Simulation summary

Formula  Space group  System  Theory  Remark  Result
SiO2/Si(110)  -  Si atom (bonded to 2 O at 1.62 Å and 2 Si at 2.32 to 2.35 Å; bonded to the added O; 1.0 Å into the Si from the interface) at interstitial O (charge 0; 0.3 Å into the Si from the interface) in a stack  r2SCAN ΔSCF on HSE06 geometries  atoms' shifts narrowly missed their lab check; one small model of the interface; the frozen core made Si's shifts 12% too large in test molecules  core-level Si 2p binding-energy shift (relative to the mean line inside the Si without the defect) 1.41 eV
a free-standing (101) film of 6 cation layers cut from tetragonal (P42/nmc) Hf0.5Zr0.5O2  -  indexed on a 3.6 × 3.6 × 5.2 Å cell, Hf and Zr in alternate planes, bare, doped with 1 Ca for Hf and 1 O vacancy per 45 Å² cell, dopants in the second cation layer  r2SCAN+rVV10  not checked against measurements; the doped film is only metastable; the k-mesh can miss a band edge  ionisation energy (face near the dopants) 6.21 eV; ionisation energy (far face) 7.14 eV; electron affinity (face near the dopants) 1.97 eV; electron affinity (far face) 2.90 eV; calculated band gap (counting any surface states) 4.24 eV
rock-salt Zn0.67Mg0.33O with 4.17% Ge substitution and 4.17% compensating cation vacancies (both per cation site)  -  zero pressure, one Zn28Mg16Ge2O48 SQS  r2SCAN+rVV10  the same calculation in HSE06 missed its lab check  calculated band gap (counting any defect levels) 2.41 eV
Ga3AlP4  P-43m  interstitial potassium atom (K_{i}), alloy with an ordered atomic arrangement  r2SCAN  this charge state isn't settled  distance from the K atom to its nearest neighbour, P (charge -1) 2.71 Å
restructured clean m-ZrO2(001) after substituting 2 F for each of 11.2 O atoms per nm²  -  periodic surface cell, 1.07 nm² in area  r2SCAN+rVV10  a rebuilt layer, which a real surface needn't reach  mean Bader charge before the modification (surface Zr bonded to 2 F of the added atoms) 2.68 e; mean Bader charge after the modification (surface Zr bonded to 2 F of the added atoms) 2.73 e; mean length of the intact back bonds to O before the modification (surface Zr bonded to 2 F of the added atoms) 2.159 Å; mean length of the intact back bonds to O after the modification (surface Zr bonded to 2 F of the added atoms) 2.140 Å
the reaction Al(CH3CH(CH2)CH3)3* → Al(CH3CH(CH2)CH3)2* + CH3CH(CH2)CH3* on Al-terminated RuAl(100)  -  -  RPBE//rev-vdW-DF2  the reactant is unbound in this method, so this means little  activation barrier from the adsorbed reactant 0.34 eV
α-cristobalite SiO2(101), θ(F) = 4.9 nm⁻²  -  ligand transfer F* + SnCl2 → Cl* + SnFCl, which hands Cl to a top Si atom (originally bonded to 3 O and 1 F), periodic surface cell, 1.63 nm² in area  RPBE//r2SCAN+rVV10  not checked against measurements  adsorption energy before reaction (negative if bound) 0.16 eV; reaction energy (from the separated reactants to the separated products) 0.75 eV; reaction energy (from the separated reactants to the adsorbed products, before desorption) 0.88 eV; desorption energy of the gaseous product -0.13 eV
wurtzite GaN  P63mc  complex formed by an iron-on-gallium substitution and a boron-on-gallium substitution (Fe_{Ga}–B_{Ga}), charge -1, spin 2, about C1 symmetry, nucleus: B with 4 N at 1.59 to 1.70 Å, part of the defect, 3.13 Å from the atom with the most spin  PBEsol on HSE06 geometries  -  isotropic ¹¹B hyperfine coupling a 0.47 MHz; axial ¹¹B hyperfine coupling b (A∥ = a + 2b) 0.75 MHz; quadrupole coupling eQVzz/h of ¹¹B -0.66 MHz; net spin on the atom (in its Voronoi cell) 0.006 electrons
reaction Zr(CH3)CpCl2* → ZrCpCl2* + CH3* on Al-terminated D023-ZrAl3(110)  -  -  RPBE//rev-vdW-DF2  this method puts whole depositions too far uphill  reaction energy (each species adsorbed separately) -0.73 eV
N_O in a-InGaZnO4  -  at an O site originally bonded to Ga at 1.92 Å, Zn at 2.00 Å, Ga at 2.11 Å, In at 2.25 Å, Fermi level at the conduction band minimum, against ½N2 and ½O2  HSE06  a learned potential made the glass; not checked against measurements, and a related check on crystals missed; one site in one model; includes a lasting rearrangement of the glass  formation energy (charge -1) 3.58 eV
an O vacancy near the interface of SiO2 on the polar faces of 4H-SiC  -  3.5 Å into the amorphous SiO2 from interface 1, the Si face, (0001), of 4H-SiC against SiO2, total charge 0, reaction: Si-Si + HF → Si-F + H-Si  HISS + transition-state theory with a kT/h prefactor  one path at one site in one model; only one step of a longer route, starting from an intermediate; not checked against measurements  log10 of the zero-point-corrected forward rate per second (at 125 °C) 3.5; log10 of the zero-point-corrected forward rate per second (at 400 °C) 7.6; log10 of the zero-point-corrected reverse rate per second (at 125 °C) -33.0; log10 of the zero-point-corrected reverse rate per second (at 400 °C) -14.0
a 6-atom Nb cluster on TiN(111), with a full layer of O in the places of the next N  -  unreacted with the surface  RPBE  the same calculation in r2SCAN+rVV10 missed its lab check; a larger cell may hold a lower, longer shape; an idealized termination  energy of the heaped or upright form less the flat-lying form -1.73 eV
monoclinic HfO2  P21/c  F on O's site next to Sc on Hf's site, charge -1, spin 1/2, on the O site with 3 Hf at a mean 2.08 Å, about C1 symmetry, nucleus: F with 1 Sc at 2.19 Å and 2 Hf at 2.19 to 2.23 Å, part of the defect, 2.19 Å from the atom with the most spin  DD-PBE0 on HSE06 geometries  -  isotropic ¹⁹F hyperfine coupling a 12.1 MHz; axial ¹⁹F hyperfine coupling b (A∥ = a + 2b) 6.15 MHz; net spin on the atom (in its Voronoi cell) 0.010 electrons
OH-terminated anatase TiO2(001) (4.7 terminal OH nm⁻²)  -  surface Ti atom (bonded to 4 O, and to O of the adsorbate; 1.5 Å below the adsorbate-free surface's top heavy atom) beside reacted butanal (turned into C4H9O2 (with OH from the slab, on Ti)), surface coverage 0.78 nm⁻²  r2SCAN on r2SCAN+rVV10 geometries  the real surface's full reconstruction is left out; other products may be lower  Bader charge of Ti (ground state) 2.28 e; Bader charge of Ti (with the core hole, counting its charge) 2.07 e
MgO  Fm-3m  B on Mg's site next to B on Mg's site, charge +2, Ci symmetry, atom: one of the defect's two B, with 3 O and 3 Mg as neighbours  r2SCAN  -  single-atom (Einstein) wavenumber (stiffest axis, with all other atoms held) 1058 cm-1; single-atom (Einstein) wavenumber (middle axis, with all other atoms held) 979 cm-1; single-atom (Einstein) wavenumber (softest axis, with all other atoms held) 659 cm-1
fluorinated monoclinic ZrO2(-111), with 18.0 F per nm²  -  reaction Zr* + 4 F* + 3 Zn(C2H5)2(g) → Zr vacancy + ZrF(C2H5)3(g) + 3 ZnF(C2H5)(g) at a top Zr atom (originally bonded to 6 F; already out on the surface, 6.4 Å from its lattice site), in a rebuilt form of the surface, 1.33 nm² cell  rev-vdW-DF2//r2SCAN+rVV10  r2SCAN+rVV10 missed its lab check on which materials etch; the last uptake includes an O atom's return to its site; the surface has many rebuilt forms, and lower ones may exist; the surface is metastable, as it has a lower form  overall reaction energy per atom removed 5.67 eV
bixbyite In2O3  Ia-3  Sn on In's site next to interstitial F, in its lowest form at each charge  HSE06  not checked against measurements  relaxation volume (charge 0) 4.1 Å³; slope of the formation energy with tensile biaxial strain in the (001) plane (charge 0, minimum over orientations) -53 meV/%; slope of the formation energy with tensile biaxial strain in the (001) plane (charge 0, maximum over orientations) -36 meV/%; slope of the formation energy with tensile strain under uniaxial stress along [110] (charge 0, minimum over orientations) -48 meV/%; slope of the formation energy with tensile strain under uniaxial stress along [110] (charge 0, maximum over orientations) 18 meV/%
4H-SiC  P63mc  Sc on Si's site next to interstitial O, 4H polytype, charge +1, spin 1, on the quasi-cubic site of Si, about C1 symmetry, nucleus: Si with 1 O at 1.68 Å and 3 C at 1.84 to 1.86 Å, 2.63 Å from the atom with the most spin  HSE06  the ground state is unsure; the isotropic part lacks core polarization  principal ²⁹Si hyperfine value (smallest in size) -13.7 MHz; principal ²⁹Si hyperfine value (middle in size) -14.0 MHz; principal ²⁹Si hyperfine value (largest in size) -20.0 MHz
amorphous In-Ga oxide (In:Ga = 1:2)  -  O atom (bonded to 3 Ga; to 1 In and 3 Ga without the defect; 2.50 Å from the defect) at an O vacancy holding one H (charge -1; as H on metal; the missing O was bonded to 3 Ga; nearest metals Ga at 1.9 Å, Ga at 2.1 Å, Ga at 2.4 Å, Ga at 2.7 Å and Ga at 3.4 Å)  HSE06 on r2SCAN geometries  such values missed their lab check; a learned potential made the glass; it may ionize in a larger cell; metals trap two of the electrons, and in HSE06 such forms are almost never as stable as charge +1  quadrupole coupling C_Q of ¹⁷O -4.10 MHz
zinc-blende SiGe  F-43m  interstitial chromium atom (Cr_{i}), an ordered alloy, charge +1, spin 5/2, about Td symmetry, nucleus: Ge with 4 Si at 2.39 to 2.40 Å, 4.9 Å from the atom with the most spin, mean of 4 alike  PBEsol on HSE06 geometries  -  net spin on the atom (in its Voronoi cell) 0.017 electrons
the gas-phase ligand exchange Sn(CH3)4 + SiH2Cl2 → Sn(CH3)3Cl + SiH2ClCH3  -  -  ωB97X-D3(BJ)  -  Sn-Cl distance (new bond in the first product) 2.35 Å; Sn-Cl Mayer bond order (new bond in the first product) 0.91; Hirshfeld charge on the Sn in the first product 0.54 e; Si-C distance (new bond in the second product) 1.86 Å; Si-C Mayer bond order (new bond in the second product) 1.13; Hirshfeld charge on the Si in the second product 0.35 e
gaseous InMe(OEt)  -  name: ethoxo(methyl)indium  G0W0@ωB97X-D3(BJ)//ωB97X-D3(BJ)  not checked against measurements  binding energy of occupied level 19 (counted from the highest, with levels of like energy grouped) 24.3 eV; binding energy of occupied level 20 (counted from the highest, with levels of like energy grouped) 24.4 eV; binding energy of occupied level 21 (counted from the highest, with levels of like energy grouped) 29.3 eV
tetragonal BaTiO3  P4mm  Ni on Ti's site, in the growth that favours it most, with chemical potentials relative to the elements of -1 eV for Ni and -8.26 eV for Ti  r2SCAN with HSE06 band edges  the perfect host is probably unstable at 0 K; a lower state may be missing; not checked against measurements  formation energy with Fermi level at valence band top (charge +2) 0.68 eV
zinc-blende GaP  F-43m  Si on Ga's site next to Si on Ga's site, charge 0, atom: Si with 4 P at 2.27 to 2.56 Å and 1 Si at 2.54 Å, part of the defect  r2SCAN  -  Bader charge of Si (ground state) 1.65 e
amorphous Ga2O3 (a-Ga2O3)  -  O atom (bonded to 3 Ga; 2.74 Å from the defect) at an O vacancy (charge +2; the missing O was bonded to 3 Ga; nearest metals Ga at 2.1 Å, Ga at 2.2 Å, Ga at 3.0 Å, Ga at 3.1 Å and Ga at 3.3 Å)  r2SCAN  not checked against measurements; a learned potential made the glass; without the cell's charged background, about 0.2 eV higher per unit of positive charge; with the core hole its sign may differ  initial-state O 1s binding-energy shift (relative to its element's mean in the defect-free film) 0.62 eV; initial-state O 1s binding-energy shift (relative to the same atom without the defect) 0.16 eV
the reaction AlI3* → AlI2* + I* on Al/Sc-terminated Al3Sc(111) precovered with 2.5 (MeCp) per nm²  -  2.03 nm² cell  rev-vdW-DF2  the surface itself rearranges; may include a further rebuilding of the surface  Al-I distance in the transition state (breaking bond) 3.61 Å; magnitude of the transition state's imaginary frequency (rigid slab) 11 cm-1; net Bader charge on the adsorbate in the transition state -1.17 e; zero-point correction to the forward barrier 0.00 eV
a single Ga adatom on monolayer WSe2  -  -  rev-vdW-DF2  the same calculation in r2SCAN+rVV10 missed its lab check on barriers  hopping diffusion barrier in the easiest direction 0.129 eV
amorphous phase of In-Ga-Zn-O with 1:2:1 cation stoichiometry  -  Zn atom (bonded to 4 O at 1.93 to 2.11 Å), quenched structure 7, no defects  HSE06 on r2SCAN geometries  such values missed their lab check; a learned potential made the glass  quadrupole coupling C_Q of ⁶⁷Zn 22.0 MHz
a shorted capacitor of polar (Pca21) Hf0.5Zr0.5O2 (001) between RuAl(110) electrodes  -  8 cation planes thick, ordered alloy, CsCl-type RuAl strained to fit the film, abrupt single-domain model, polarization counted from cubic fluorite, with 1/2 O removed and 1/2 N added for each outermost cation at its top interface, at the bottom electrode  RPBE on r2SCAN+rVV10 geometries  the same calculation in r2SCAN+rVV10 missed its lab check; includes any change in the interface's bonding  change in the electron barrier on polarization switching (pointing away from the electrode minus toward it) -0.04 eV
amorphous LaAlO3  -  reaction Al-O + CH3OH → Al-OCH3 + H-O of one molecule with one Al-O bond, mean over 2 typical bonds  r2SCAN on r2SCAN+rVV10 geometries  barely checked against measurements; a learned potential made the glass; probably about 0.2 eV too low, to judge by coupled cluster on molecules; the search is unsure in glasses with a metal; many such bonds gave no path; the molecule may have easier ways to react; at some sites the attacked bond doesn't fully break; at some sites a higher saddle may lie on the way  transition-state energy (relative to the free gas and the empty glass) 3.45 eV
polar orthorhombic (Pca21) ZrO2 with Sc on 6.25% of the cation sites and H on 3.12% of the anion sites  -  unstressed, one Zr30Sc2O62H2 SQS, +P to −P along the lowest unconstrained path located, 32 f.u. switched  r2SCAN+rVV10  not checked against measurements; its saddle is one of uniform reversal  switching barrier 39.8 meV per formula unit
initially bare ZrN(100), after adsorbing 28.6 O per nm²  -  removal of one surface atom as ZrO2(g), 0.84 nm² cell  r2SCAN+rVV10  not checked against measurements; a rebuilt layer, which a real surface needn't reach; an upper bound; its electronic state is in doubt; the slab may be too thin  removal energy (at the easiest site found, with any ligands taken from the surface) 10.62 eV